First-principles data

| Formula | Case | Method | Remark | Result |
|---|---|---|---|---|
| GaN (P63mc) with Be on 2.08% of the Ga sites (9.2×10²⁰ cm⁻³) | periodic array of neutral dopants, at the undoped r2SCAN lattice, no spin-orbit coupling | r2SCAN | not checked against measurements | change in VBM energy due to doping, with the host atom cores as reference 0.058 eV; retained spectral weight at the valence band maximum (VBM) 97 %; fraction of the valence band edge state on beryllium 0.3 %; CBM energy of the doped crystal relative to the pristine CBM, after alignment at the host cores 0.064 eV; CBM spectral weight 100 %; CBM weight on Be 0.3 % |
| the gas-phase ion-pair formation e⁻ + Ir(CO)(PMe3) → Ir(CO)⁻ + PMe3⁺ + e⁻ | - | PBE0-D3(BJ)//ωB97X-D3(BJ) | not checked against measurements; includes a large, rough spin-orbit shift | minimum energy thermochemically required for the reaction at 0 K 8.81 eV |
| Ge(100)-(2×1), with one Cl on each dimer atom | etch step (*Ge)GeCl3 + Cl(g) → *Ge• + GeCl4(g) (Cl• breaking the last Ge-Ge back bond; once the site has reacted with 2 Cl2), 1.28 nm² cell | transition-state theory on HSE06-D3(BJ)//r2SCAN+rVV10 | this method missed its lab check on barriers; includes the strain of a crowded layer; semilocal DFT tends to lower or remove radicals' barriers | base-10 logarithm of the forward rate constant in s⁻¹ at 25 °C, with the adsorbed state as the initial state 5.1; base-10 logarithm of the forward rate constant in s⁻¹ at 250 °C, with the adsorbed state as the initial state 8.2; base-10 logarithm of the forward rate constant in s⁻¹ at 600 °C, with the adsorbed state as the initial state 9.8 |
| oxygen-deficient La-doped rutile TiO2 (2 Ti-site La and 1 O vacancy in 8 f.u.) | lowest-energy configuration found, (110) film under 0% biaxial strain, space group P1 | r2SCAN+rVV10 | not checked against measurements; the rutile cell is partly reconstructed; for one orientation of the dopants | effective coordination number of La 5.9; maximum displacement of lanthanum atoms from their ideal sites 0.79 Å; maximum displacement of oxygen atoms from their ideal sites 0.77 Å |